## AlN2Sc (space group C2/m, No. 12), under uniaxial strain of -3% in the [001] direction, other dimensions fixed
PBE results
calculated energy band gap: 0.58 eV

## ClPW, two-dimensional (2D) nanosheet, +2% in-plane biaxial strain
PBEsol results
calculated energy band gap: 0.77 eV

## Ca2HfO6Zr (space group Fm-3m, No. 225), same cell size and shape as Sr2ZrHfO6
HSE06@PBE results
calculated energy band gap: 5.25 eV

## AlN8Sc5Y2 (space group C222, No. 21)
r2SCAN results
calculated energy band gap: 0.58 eV

## LaAgTi2O6 (space group P4/mmm), +2.4% biaxial strain in the (001) plane
PBE results
calculated energy band gap: 1.77 eV

## Al6GaP7 (space group Cm, No. 8)
PBE0 results
calculated energy band gap: 2.95 eV

## ClNSn (space group P3m1, No. 156), under uniaxial strain of -3% in the [1-100] direction, other dimensions fixed
HSE06@PBE results
calculated energy band gap: 2.22 eV

## Hf2O6PbSr (space group P4/mmm, No. 123)
HSE06 results
calculated energy band gap: 4.50 eV